Simulation summary

Task: estimate the DFT (PBEsol) result for the Pt-Ni-Al compound Pt₆Ni₅Al (C2/m, no. 12).
Answer: volume 13.0 Å³ per atom